When rhombohedral La$_2$Sc$_3$ in R-3m is calculated with r2SCAN, the imaginary dielectric function ε$_2$ (interband only) at 3 eV is 9.5 and the imaginary dielectric function ε$_2$ (interband only) at 5 eV is 4.0.
We ran r2SCAN on tetragonal CaNi$_2$As$_2$ in I4/mmm and found that its imaginary dielectric function ε$_2$ (interband only) at 3 eV is 6.9 and its imaginary dielectric function ε$_2$ (interband only) at 5 eV is 6.9.
When Mg5NiAu4 in P4/mmm is calculated with r2SCAN, the imaginary dielectric function ε$_2$ (interband only) at 0.5 eV is 67, the imaginary dielectric function ε$_2$ (interband only) at 0.75 eV is 43, the imaginary dielectric function ε$_2$ (interband only) at 1 eV is 31, the imaginary dielectric function ε$_2$ (interband only) at 1.25 eV is 26, the imaginary dielectric function ε$_2$ (interband only) at 1.5 eV is 27 and the imaginary dielectric function ε$_2$ (interband only) at 2 eV is 15.
We ran r2SCAN on orthorhombic Y$_2$PtIn$_3$ in Pmm2 and found that its imaginary dielectric function ε$_2$ (interband only) at 0.5 eV is 48, its imaginary dielectric function ε$_2$ (interband only) at 0.75 eV is 31, its imaginary dielectric function ε$_2$ (interband only) at 1 eV is 23, its imaginary dielectric function ε$_2$ (interband only) at 1.25 eV is 22, its imaginary dielectric function ε$_2$ (interband only) at 1.5 eV is 25 and its imaginary dielectric function ε$_2$ (interband only) at 2 eV is 21.